Within DD-PBE0 on HSE06 geometries, In on Si's site next to S on Si's site in diamond cubic Si in Fd-3m (charge 0, spin 1/2, about C3v symmetry) (remark: probably depends on the cell's size) is found to have a net unpaired spin on all indium atoms combined of 0.02 electrons, a net unpaired spin on all sulfur atoms combined of 0.04 electrons and a net unpaired spin on all silicon atoms combined of 0.94 electrons.